Computed values

According to vdW-DF-C09, BaSrCdMoO6 (F-43m, #216) (remark: doubtful) has a hole mass (harmonic mean over directions) of 0.653 m_e.